First-principles data

crystal & symmetry & case & method & remark & result \\
\hline
4H-zinc(II) sulfide & P6$_3$mc & Te-on-S substitution (site 1 of 2), 1 in every 16 substituted & r²SCAN & - & substitution energy 1.45 eV \\
MnNi$_2$ & I4$_1$/amd & (001) surface, 21.5 Å thick layer & LDA & - & DOS near E$_F$ (about ±0.2 eV) 1.069 states/eV per atom; spin polarization ratio near the Fermi energy 37.56 %; max. atomic spin moment m$_s$ 3.536 μ_B \\
ordered Ga$_{0.5}$Al$_{0.5}$As & Pm & neutral As vacancy defect (site 6 of 6), vs. pure elements, 48 atoms/cell & LDA & doubtful: it includes the strain energy of another functional's geometry & E$_{form}$ 3.73 eV \\
LaFeSi2 & R-3m & (11-20) surface, 5.9 Å film & GGA-PBEsol & doubtful & avg. NN distance r$_{NN}$ 2.473 Å; height difference between the highest and lowest nuclei in the film 3.944 Å; shortest interatomic distance d$_{min}$ 2.275 Å \\